Computed values

Compound; Symmetry; Theory; Result
Mg₈Zn₈Sn₇Ge₉AsN₃₁; P1; HSEsol; "calculated band gap with spin-orbit coupling 2.13 eV; density 5.65 g/cm³"
NaSr5Ca2MnMo7O32; P2; HSE; calculated band gap with spin-orbit coupling 2.29 eV
Ca₂₆GeS₂₇; Fm3̄m; HSE; calculated band gap with spin-orbit coupling 3.11 eV
La15Cu16InO16S16; I4mm; HSE; calculated band gap with spin-orbit coupling 1.57 eV
In16Ga15Si2P31; Pm; r2SCANh; "calculated band gap with spin-orbit coupling 0.79 eV; energy above competing phases 52 meV/atom"
Sr₁₅PdTi₁₆O₄₈; I4mm; HSE; "calculated band gap with spin-orbit coupling 3.51 eV; density 5.11 g/cm³; energy above competing phases 15 meV/atom"
ordered In₀.₈₇₅Al₀.₁₂₅As; P2₁2₁2; HSE; calculated band gap with spin-orbit coupling 0.61 eV
Zn8Ge6IrNbO24; P-1; r2SCANh; "calculated band gap with spin-orbit coupling 1.95 eV; energy above competing phases 123 meV/atom"
Sr₄GaSn₁₁O₁₆; P1; HSE; "calculated band gap with spin-orbit coupling 1.39 eV; density 5.54 g/cm³; energy above competing phases 123 meV/atom"
Zr₇SnO₁₆; P1; HSE; calculated band gap with spin-orbit coupling 5.02 eV
Li₁₇In₂₁O₄₀; Cm; HSE; calculated band gap with spin-orbit coupling 3.15 eV
LaTaO₄; Pbcm; HSE; calculated band gap with spin-orbit coupling 4.19 eV